DFT results

LAK on r2SCAN geometries run on amorphous InGaZnO4, O atom (bonded to 2 In and 1 Zn; 2.88 Å from the defect) at interstitial H (charge -1; as H on metal; nearest metals Zn at 1.7 Å, Zn at 1.7 Å, Zn at 2.6 Å, Zn at 2.8 Å and Zn at 3.3 Å) (remark: such values missed their lab check; a learned potential made the glass; usually not the lowest form at this charge; includes a lasting rearrangement of the glass) finished: quadrupole coupling C_Q of ¹⁷O = 5.02 MHz